θ-Al2Cu [I4/mcm], +2.4% biaxial strain in the (100) plane
functional: AM05
density of states N(E) averaged over approximately E_F ± 0.2 eV: 0.343 states/eV per atom

CuCo5 [C2/m]
functional: DFT (LDA)
density of states N(E) averaged over approximately E_F ± 0.2 eV: 1.022 states/eV per atom
spin polarization near the Fermi level: -65.53 %
maximum spin magnetic moment on a single atom: 1.562 μB

IrRh2Co2Ni3 [Fmmm]
functional: DFT-r2SCAN
density of states N(E) averaged over approximately E_F ± 0.2 eV: 0.897 states/eV per atom
spin polarization near the Fermi level: -29.51 %
maximum spin magnetic moment on a single atom: 2.060 μB

Nb3Mn2Ag [P4/mmm]
functional: vdW-DF2
density of states N(E) averaged over approximately E_F ± 0.2 eV: 0.671 states/eV per atom

tetragonal V7Ru [No. 139]
functional: rSCAN
density of states N(E) averaged over approximately E_F ± 0.2 eV: 1.090 states/eV per atom

LiTiSn2O6 [I4/m]
functional: DFT-r2SCAN
density of states N(E) averaged over approximately E_F ± 0.2 eV: 0.238 states/eV per atom

trigonal SnTi3C2Se2 [No. 156], at 2 GPa
functional: SCAN
density of states N(E) averaged over approximately E_F ± 0.2 eV: 0.368 states/eV per atom

LiNbPt2 [P4/mmm], +2% biaxial strain in the (001) plane, other dimensions held
functional: DFT-PBEsol
density of states N(E) averaged over approximately E_F ± 0.2 eV: 0.609 states/eV per atom
avg. Fermi velocity v_F: 5.348 10⁵ m/s
ΔE vs. the undeformed cell: 12.31 meV/atom
mean biaxial stress (tension positive): 6.472 GPa